DFT results

| Compound | Symmetry | Theory | Remark | Energy of formation [eV/atom] |
|---|---|---|---|---|
| AgGeSeF | P4/nmm, no. 129 | HSE06 | doubtful: it includes the strain energy of another functional's geometry | -0.7 |
| LuPd4In | F-43m, no. 216 | SevenNet-0 (machine-learned potential) | - | -0.7 |
| Pt5AlGe | P4/mmm, no. 123 | PBEsol | - | -0.6 |
| InGa2AlP4 | P3m1, no. 156 | PET-MAD-S 1.6 (machine-learned potential) | - | -0.5 |
| ZrPd2Zn | I4/mmm | r²SCAN | - | -0.7 |
| InB3AsPSb2 | P1, no. 1 | SOGGA11 | - | 0.3 |
| ordered BaTe0.25Se0.75 | R-3m, no. 166 | N12 | doubtful: it includes the strain energy of another functional's geometry | -1.8 |
| MgScCu2 | Fm-3m, no. 225 | LDA | - | -0.2 |
| Ta2NbAsB2 | Amm2, no. 38 | PET-OMAD-S (machine-learned potential) | - | -0.2 |
| TaAgCo2 | P4/mmm, no. 123 | PET-OMat-S (machine-learned potential) | - | 0.0 |
| Ti2Pt3 | C2/m, no. 12 | MACE-MPA-0 (machine-learned potential) | - | -0.9 |
| NbNiGe | F-43m, no. 216 | LDA | - | -0.3 |
| BaCa2C3N6 | C2/m, no. 12 | TPSS | doubtful: it includes the strain energy of another functional's geometry | -0.9 |
| BaCuAs | P-6m2 | PET-OMAD-S (machine-learned potential) | - | -0.7 |
| YMg5 | P6/mmm, no. 191 | r²SCAN | - | 0.0 |
| LaY2Au2Zn | I4mm, no. 107 | MACE-MPA-0 (machine-learned potential) | - | -0.7 |
| KCaP | P4/nmm, no. 129 | r²SCAN | - | -1.0 |
| ordered Sc0.5Ga0.5N | P4/nmm, no. 129 | PBEsol | - | -1.1 |
| Li2CN2 | R-3m, no. 166 | PET-MAD-S 1.6 (machine-learned potential) | - | -0.8 |
| Ti3HfCN3 | I4mm, no. 107 | SG4 | - | -1.6 |
| SnGe2SeTe2 | P3m1, no. 156 | PET-OMat-S (machine-learned potential) | doubtful: it includes the strain energy of another functional's geometry | -0.2 |
| Li3Zr3Pd2PtGa3 | Imm2, no. 44 | optB88-vdW | doubtful: it includes the strain energy of another functional's geometry | -0.7 |
| Ca2Sb2O7 | C2/m, no. 12 | PBEsol | - | -2.0 |
| AuInSTe | Cc, no. 9 | r²SCAN+SOC | - | -0.4 |
| MgZrIrCu | F-43m, no. 216 | PET-OMat-S (machine-learned potential) | - | -0.5 |
| Y2Se3 | R-3c, no. 167 | r²SCAN | - | -2.2 |
| WNi3 | Pm-3m | MACE-MPA-0 (machine-learned potential) | - | 0.1 |
| Ge4P5N3 | R3, no. 146 | LDA | - | 0.1 |
| Hf2TiSe4S2 | C2/m, no. 12 | r²SCAN-L | doubtful: it includes the strain energy of another functional's geometry | -1.5 |
| MgCu2S2 | P-3m1, no. 164 | mBEEF | - | -0.7 |
| Zr2PtAl3 | P3m1, no. 156 | BLYP | - | -0.3 |
| CaInGaTe4 | I-4, no. 82 | PBEsol | - | -0.6 |